DFT results

Calculations on the reaction O-Ni(C5H5)* + H2S → O-Ni(SH)* + CpH (co-reactant's ligand exchange; following O-H* + NiCp2 → O-Ni(C5H5)* + CpH; the grafted Ni is bonded to one O of the surface) on α-cristobalite SiO2(101) surface with a single-silanol density of 4.9 nm⁻² (surface cell area 1.63 nm²) with ωB97M-V//r2SCAN+rVV10 (remark: r2SCAN+rVV10 missed its lab check on barriers; a spin crossing wasn't calculated) yield a transition-state energy relative to the adsorbed state of 1.48 eV, a ΔE‡ measured from the infinitely separated reactants of 1.14 eV, a reverse activation barrier measured from the adsorbed final state of 1.18 eV and an overall activation energy, largest rise from any state to a later one, with desorption included of 1.48 eV.